diamond (carbon), carbon–tin complex (C_i–Sn_C), charge -2, Cs symmetry, further mode above the host's phonon bands: the only one calculated, largest on a C with 4 C as neighbours
functional: DFT (r2SCAN)
remark: the defect has a further local mode, which wasn't calculated
ω_harm: 2907 cm⁻¹

hydroxylated monoclinic HfO2 (001) facet with 7.6 μ-OH groups per nm², surface O atom (bonded to 2 Hf, and to C of the adsorbate; accepting an H bond from O; 0.1 Å below the adsorbate-free surface's top heavy atom) beside intact adsorbed hexafluoroacetylacetone (enol), 0.95 nm⁻² coverage
functional: r²SCAN ΔSCF on r²SCAN+rVV10 geometries
remark: its lab check passed, but had no case like this; at best metastable, as a reacted form is lower
O 1s binding energy (referenced to the vacuum level of the adsorbate-free surface, calibrated to one measured line): 537.06 eV
E_B(O 1s) − E_B(substrate O 1s): 1.76 eV
initial-state contribution to the substrate-referenced oxygen 1s binding-energy shift: 1.14 eV
relaxation contribution to the O 1s chemical shift with respect to the substrate peak: 0.62 eV

Si–O bond cleavage in SiF3-OGa(OH)2(H2O) (gallium silicate cluster model) by OH⁻ in aqueous solution, 1 M etchant, 3 more waters treated explicitly, associative channel
functional: r²SCAN-D4/SMD//B3LYP-D4
remark: this method missed its lab check; the change with temperature is unreliable; the vibrations don't confirm a saddle; the metal has fewer neighbors than in many solids, so may react far more easily than its film; the metal may hold too few waters; forms with a further bridge, which can be much lower, were left out
log10 of the reaction rate per bond in 1/s from the Eyring equation at 80 °C with 1 M etchant: 8.4

corundum (aluminium oxide), silicon–calcium complex (SiAl–CaAl), charge -2, atom: Si with 3 O at 1.67 to 1.74 Å, part of the defect
functional: PBEsol ΔSCF on r²SCAN geometries
remark: such values missed their lab check; the frozen core may make Si's shifts 10 to 20% too large
Si 2p core-level shift with respect to Si_Al in the +1 charge state: -3.60 eV

N diffusion along the (21-31) twin boundary in hcp Ru
functional: DFT (r2SCAN)
remark: this method missed its lab check
relative energy of substitutional N, referenced to the most stable N state there: 1.22 eV
relative energy of interstitial N, referenced to the most stable N state there: 0.00 eV

the reaction CCHCHCHCC* + O* → CCCHCHCC* + OH* on Ir(100)
functional: RPBE//rev-vdW-DF2
activation energy E_a (reference: reactants adsorbed separately): 1.51 eV

a C vacancy near the interface of SiO2 on 4H-SiC(1-100), 0.2 Å into the 4H-SiC from interface 1, at a site bonded to 1 O + 3 Si
functional: hybrid DFT (HSE06)
remark: one site in one model; the defect moves or rebonds away from this site; its rebonding leaves an atom further out short of a bond
M_tot (spin) for charge state 0: 0.00 Bohr magnetons
closest O···Si approach across the vacancy at charge state 0: 1.81 Å

dissociation of adsorbed Si2Cl6 into 2 SiCl3* on the Si-terminated (111) surface of C54-TiSi2 precovered with 3.7 N(CH3)2 nm⁻², surface cell area 1.36 nm²
functional: harmonic transition-state theory on r²SCAN+rVV10//rev-vdW-DF2
remark: the same calculation in rev-vdW-DF2 missed its lab check on clean surfaces' barriers; only an estimate, as no saddle converged; may be too fast, as any rise to the separated fragments isn't counted
log10 of the forward rate constant in s⁻¹ at 200 °C: -11.0
log10 of the forward rate constant in s⁻¹ at 300 °C: -6.5
log10 of the forward rate constant in s⁻¹ at 400 °C: -3.3
log10 of the reactive sticking coefficient at 300 °C, neglecting site blocking by the layer: -19.4

c-boron nitride, vacant boron site (VB), total magnetization (μB): 2 for q = +1, 3 for q = 0, metastable minimum for q = +1
functional: DD-r²SCAN
remark: may be a broken-symmetry spin state
(+/0) CTL above the VBM: 0.69 eV
(+/0) CTL below the CBM: 5.99 eV

cluster of 3 Pt atoms on the 2×1-reconstructed Si(100) surface with one H adsorbed on each dimer atom, putative ground state, reactive adsorption included
functional: r²SCAN+rVV10
remark: an atom lies within the surface; it reacts with the surface, and a lower structure may well be missing
shortest distance to a surface Si atom: 2.31 Å

amorphous phase of InGaZnO4 (270 K/ps quench), H atom (neighbours Zn at 1.69 Å (which has 4 O), In at 1.78 Å (4 O); nearest O at 2.60 and 2.62 Å) at an O vacancy holding one H (charge 0; as H on metal; the missing O was bonded to 2 In, 1 Ga and 1 Zn; nearest metals In at 2.1 Å, Zn at 2.2 Å, In at 2.3 Å, Ga at 3.2 Å and Ga at 3.4 Å)
functional: DFT (r2SCAN)
remark: not checked against measurements; a learned potential made the glass; it may ionize in a larger cell; this form is never the stable one in HSE06
isotropic part of the ¹H hyperfine tensor: 54 MHz
¹H A-tensor principal value (smallest by absolute value): 52.3 MHz
A_mid(¹H) (hyperfine principal value of intermediate magnitude): 52.4 MHz
principal value of A(¹H) with the largest magnitude: 57.4 MHz

SiMe4 adsorbed on bare bixbyite In2O3(111), coverage 0.56 per nm², intact
functional: r²SCAN+rVV10
remark: not checked against measurements
adsorption energy, negative when adsorption is favourable: -0.73 eV

ligand-exchange equilibrium [Fe(H2O)6]³⁺ + C6H8N3O2⁻ ⇄ [Fe(C6H9N3O2)(OH)(H2O)3]²⁺ + 2 H2O in aqueous medium, ligand, in any protonation state: L-histidinate
functional: ωB97M-V/SMD//B3LYP-D4 with no outer waters
remark: this method missed its lab check; the method's mean absolute error on like measurements is 9.3 log units
lg K for complex formation at 25 °C: 30.8
ΔG°_rxn(25 °C): -175.8 kJ/mol

ceria (cerium(IV) oxide), interstitial cobalt atom (Co_i)
functional: DD-RSH-CAM
remark: a lower state may be missing; this method missed its lab check on levels
ZPL position for hole capture by a center of charge +1: 4.31 eV
Franck-Condon shift d_FC for capture of a hole by a center of charge +1: 0.83 eV
avg. phonon energy (h⁺ capture at q = +1): 60 meV
lower-bound estimate of the Huang–Rhys parameter S for hole trapping in charge state +1: 13.9
classical nonradiative hole-trapping barrier (defect charge +1 before capture): 3.67 eV
vertical emission energy for radiative hole capture by the +1 state: 3.48 eV

gallium(III) phosphide, oxygen–cadmium complex (OP–CdGa), charge -2, atom: Cd with 1 O at 2.32 Å, 3 P at 2.57 to 2.72 Å and 1 Ga at 2.79 Å, part of the defect
functional: HSE06 ΔSCF on r²SCAN geometries
remark: such values missed their lab check, which had only other elements; one k-point can split like atoms by about 0.3 eV
Cd 3d core-level shift with respect to Cd_Ga in the -1 charge state: -0.42 eV

ordered Ga0.25Al0.75P (P-43m, No. 215), interstitial platinum atom (Pt_i), ordered phase of the alloy
functional: hybrid DFT (HSE06)
remark: a lower state may be missing; this method missed its lab check
lowest stable defect charge state: 0.00 e